Calculations on antipolar orthorhombic (Pbca) ZrO2 with Ge on 12.5% of the cation sites, with the dopants filling adjacent cation planes in turn, normal to the polar phase's c axis (stress-free, Zr28Ge4O64 cell) with r2SCAN+rVV10 (remark: not checked against measurements) yield a shortest edge of the pseudocubic cell of 5.016 Å, a middle edge of the pseudocubic cell of 5.021 Å and a longest edge of the pseudocubic cell of 5.238 Å.
With r2SCAN, we obtain for antipolar orthorhombic (Pbca) Hf0.5Zr0.5O2 with Y on 12.5% of the cation sites and Ta on 12.5% of the cation sites (stress-free, one quasi-random Hf12Zr12Y4Ta4O64 cell) (remark: not checked against measurements) a shortest edge of the pseudocubic cell of 5.044 Å, a middle edge of the pseudocubic cell of 5.102 Å and a longest edge of the pseudocubic cell of 5.256 Å.
With PBEsol, we obtain for HfO2 + 6.25 at.% In (cation basis), orthorhombic Pbca, antipolar, with 1.56% of O sites empty to balance the dopant charge (stress-free, Hf30In2O63 SQS supercell, one configuration) (remark: not checked against measurements) a shortest edge of the pseudocubic cell of 5.007 Å, a middle edge of the pseudocubic cell of 5.051 Å and a longest edge of the pseudocubic cell of 5.226 Å.
Calculations on tetragonal (P42/nmc) Hf0.5Zr0.5O2 with Y on 6.25% of the cation sites and compensating vacancies on 1.56% of the O sites (clamped to the polar phase's (001) plane at +1% biaxial strain, in its own lowest orientation, one quasi-random Hf15Zr15Y2O63 cell) with r2SCAN+rVV10 (remark: not checked against measurements; the tetragonal cell is distorted, and is tetragonal only on average) yield a shortest edge of the pseudocubic cell of 5.076 Å, a middle edge of the pseudocubic cell of 5.105 Å and a longest edge of the pseudocubic cell of 5.315 Å.
With LDA, we obtain for antipolar Pbca-ZrO2 with 9.38% of the host cations replaced by germanium (stress-free, Zr29Ge3O64 SQS supercell, one configuration) (remark: not checked against measurements) a shortest edge of the pseudocubic cell of 4.965 Å, a middle edge of the pseudocubic cell of 5.020 Å and a longest edge of the pseudocubic cell of 5.178 Å.
With r2SCAN, we obtain for tetragonal (P42/nmc) Hf0.5Zr0.5O2:Gd with Gd at a cation-site fraction of 6.25% and compensating V_O at an O-site fraction of 1.56% (lattice-matched to the polar phase's (111) plane under +1% biaxial strain, own minimum-energy orientation, cation disorder from a single Hf15Zr15Gd2O63 SQS) (remark: not checked against measurements; the tetragonal cell is distorted, and is tetragonal only on average) a shortest edge of the pseudocubic cell of 5.118 Å, a middle edge of the pseudocubic cell of 5.131 Å and a longest edge of the pseudocubic cell of 5.234 Å.
With LDA, we obtain for ZrO2 + 6.25 at.% Gd (cation basis), orthorhombic Pbca, antipolar, with 1.56% of O sites empty to balance the dopant charge (lattice-matched to the polar phase's (001) plane under -3% biaxial strain, own minimum-energy orientation, cation disorder from a single Zr30Gd2O63 SQS) (remark: not checked against measurements) a shortest edge of the pseudocubic cell of 4.891 Å, a middle edge of the pseudocubic cell of 5.059 Å and a longest edge of the pseudocubic cell of 5.277 Å.
Calculations on ZrO2:Al,F (antipolar Pbca, Al = 6.25% of cations, F = 3.12% of anions) (stress-free, Zr30Al2O62F2 SQS supercell, one configuration) with LDA (remark: not checked against measurements) yield a shortest edge of the pseudocubic cell of 4.975 Å, a middle edge of the pseudocubic cell of 5.021 Å and a longest edge of the pseudocubic cell of 5.176 Å.
With r2SCAN, we obtain for monoclinic (P21/c) HfO2 with Sr on 3.12% of the cation sites and compensating vacancies on 1.56% of the O sites (stress-free, one quasi-random Hf31SrO63 cell) (remark: not checked against measurements) a shortest edge of the pseudocubic cell of 5.124 Å, a middle edge of the pseudocubic cell of 5.197 Å and a longest edge of the pseudocubic cell of 5.305 Å.
Calculations on antipolar o-Hf0.5Zr0.5O2 (Pbca) (lattice-matched to the polar phase's (001) plane under -3% biaxial strain, own minimum-energy orientation, cation disorder from a single Hf16Zr16O64 SQS) with r2SCAN+rVV10 (remark: not checked against measurements) yield a shortest edge of the pseudocubic cell of 4.889 Å, a middle edge of the pseudocubic cell of 5.093 Å and a longest edge of the pseudocubic cell of 5.282 Å.
With r2SCAN, we obtain for tetragonal ZrO2 (P42/nmc) with cation sites 12.5% occupied by V and 3.12% vacant as charge compensation (stress-free, Zr27V4O64 SQS supercell, one configuration) (remark: not checked against measurements; the tetragonal cell is distorted, and is tetragonal only on average) a shortest edge of the pseudocubic cell of 5.078 Å, a middle edge of the pseudocubic cell of 5.081 Å and a longest edge of the pseudocubic cell of 5.281 Å.
With r2SCAN+rVV10, we obtain for P42/nmc tetragonal ZrO2 containing 6.25% germanium on the metal sites (lattice-matched to the polar phase's (111) plane under 0% biaxial strain, own minimum-energy orientation, cation disorder from a single Zr30Ge2O64 SQS) (remark: not checked against measurements) a shortest edge of the pseudocubic cell of 5.064 Å, a middle edge of the pseudocubic cell of 5.077 Å and a longest edge of the pseudocubic cell of 5.222 Å.